Within PBEsol, the (101̄0) surface plane of KIBr₂ (R3̄m) (slab thickness = 9.1 Å) is found to have an ionisation energy of 6.00 eV.
Within HSE06, the (101) surface plane of GaKPo₂ (I4/mcm) (slab thickness = 8.2 Å) is found to have an ionisation energy of 4.90 eV.
Within PBEsol, the (110) surface plane of beta-thulium pyrosilicate (slab thickness = 5.3 Å) (remark: not the ground state) is found to have an ionisation energy of 5.83 eV.
The (100) surface of MgZn4Se5 (I-4) (4.5 Å film) was studied in BEEF-vdW, where its ionisation energy equals 6.11 eV.
Within r2SCAN, the (11-20) surface of Sr2Ag2PBi (P3m1) (4.6 Å film) is found to have an ionisation energy of 3.34 eV.
The (110) surface plane of cadmium germanium nitride (CdGeN₂) (I4̄2d) (slab thickness = 3.5 Å) was studied in PBEsol+D3(BJ), where its ionisation energy equals 5.40 eV.
Within PBEsol, the (100) surface plane of SrO₃ (Aea2) (slab thickness = 11.7 Å) is found to have an ionisation energy of 4.06 eV.
Within r²SCAN+rVV10, the (100) surface plane of famatinite-type Ga₃InN₄ (slab thickness = 4.6 Å) is found to have an ionisation energy of 4.87 eV.